DFT results

hexagonal BaAgSi in P6<sub>3</sub>/mmc, no. 194 by GGA-PBEsol -> density of states within about 0.2 eV of the Fermi level 0.801 states/eV per atom, shear modulus (Hill average) 21.14 GPa, Young's modulus (Hill average) 55.85 GPa, elastic constant C11 90.16 GPa, elastic constant C12 53.38 GPa, elastic constant C13 30.53 GPa
monoclinic ScAsSe<sub>3</sub> in P2<sub>1</sub>/m, no. 11 by r²SCAN -> lowest optical phonon at the zone centre (negative if imaginary) 30.47 cm⁻¹
monoclinic Sc<sub>6</sub>In<sub>3</sub>PN<sub>2</sub> in C2/m, no. 12 by r²SCAN -> density 4.993 g/cm³, mean distance to the nearest neighbour 2.481 Å, lattice constant a 5.872 Å, lattice constant b 10.18 Å, lattice constant c 7.743 Å, β of the conventional cell 104.7 °
tetragonal Cd<sub>4</sub>SrO<sub>5</sub> in I4/m, no. 87 by r²SCAN -> lowest optical phonon at the zone centre (negative if imaginary) 109.1 cm⁻¹, mean electronic relative permittivity 5.257, long-wavelength refractive index (mean over directions) 2.293